Calculated properties

Task: estimate the r²SCAN+rVV10 result for GaMe3 adsorbed on bare Ru(10-10) (coverage 1.09 per nm², intact) (remark: at best metastable, as a reacted form is lower in r2SCAN+rVV10).
Answer: adsorbate net charge from Bader analysis 0.05 e and adsorption-induced work function change -1.15 eV